First-principles data

a-InGaZnO4, O atom (bonded to 2 In, 1 Ga and 1 Zn at 1.91 to 2.25 Å), quenched, defect-free, sample ID 2 | r²SCAN (remark: such values missed their lab check; a learned potential made the glass) | C_Q(¹⁷O) -2.51 MHz | EFG asymmetry parameter η 0.69